Calculated properties

pristine (001) facet of monoclinic-phase ZrO2, ordered monolayer of the phosphonic acid C6H7O3P (R-PO(OH)2 → RPO3H* + H*, R = phenyl, H* on a surface anion)
functional: BEEF-vdW on rev-vdW-DF2 geometries
remark: this kind of calculation missed its lab check; at one density or more, includes a rearrangement of the surface; at one density or more, protons moved, so the layer isn't quite the equation's product
molecular surface concentration (2.48 or 3.73, whichever has the lower energy per molecule): 2.48 molecules/nm²

unfunctionalized MgO(100), ordered monolayer of the sulfonic acid C8H18O3S (R-SO3H → RSO3* + H*, R = octyl, H* on a surface anion)
functional: optB88-vdW on rev-vdW-DF2 geometries
remark: this kind of calculation missed its lab check
packing density with the lowest energy per molecule among 3.25, 3.79 and 4.55: 3.25 molecules/nm²

bare W(110), ordered monolayer of the carboxylic acid C7H6O2 (R-COOH → RCOO* + ½ H2, R = phenyl)
functional: BEEF-vdW on rev-vdW-DF2 geometries
remark: this kind of calculation missed its lab check; at one density or more, a carboxylate has bent over, and binds through its carbon too; at one density or more, a ring has leant over, and binds through its carbons
packing density with the lowest energy per molecule among 3.54, 4.04 and 4.72: 4.72 molecules/nm²

pristine (111) facet of Ni, ordered monolayer of the carboxylic acid C7HF5O2 (R-COOH → RCOO* + ½ H2, R = pentafluorophenyl)
functional: optB88-vdW on rev-vdW-DF2 geometries
remark: this kind of calculation missed its lab check
packing density with the lowest energy per molecule among 2.75, 3.21 and 3.85: 3.85 molecules/nm²